Computed values

| Formula | Symmetry | System | Method | Remark | Result |
|---|---|---|---|---|---|
| SrSc2HfO6 | P4/mmm | - | DFT-PBEsol | - | electron effective mass m* 0.60 m_0 |
| TaCo2Ti | P4/mmm, No. 123 | - | MACE-MPA-0 (machine-learned potential) | not the ground state | elastic stiffness constant C44 48.02 GPa; ν_H 0.453; polycrystalline longitudinal sound velocity 4.549 km/s; polycrystalline shear wave velocity 1.329 km/s; Θ_D (elastic) 187.8 K |
| antifluorite lithia | - | (001) in-plane biaxial strain of +1.2% | PBE0@PBE | - | calculated minimum vertical band gap 7.390 eV |
| AlScLa2O6 | P4/mmm, No. 123 | under an applied pressure of 7.5 GPa | DFT-PBEsol | - | relative volume variation -3.596 % |
| AuAlSn2 | P-3m1 | - | PET-MAD-S 1.6 (machine-learned potential) | - | elastic stiffness constant C44 21.88 GPa; ν_H 0.353; polycrystalline longitudinal sound velocity 3.467 km/s; polycrystalline shear wave velocity 1.654 km/s; Θ_D (elastic) 194.6 K |
| Mn2Ta2O7 | Fd-3m | - | SCAN | not the ground state | net spin moment 0.91 μB/atom |
| ordered Ge0.25Si0.75O2 | Immm, No. 71 | (010) in-plane biaxial strain of +1.5% | DFT-r2SCAN | without LO-TO splitting | top zone-centre optical mode 908 cm-1 |
| FeCuCa2O4 | P4/mmm, No. 123 | (001) in-plane biaxial strain of +3.6% | DFT-HSE06 | - | net spin moment 0.55 μB/atom |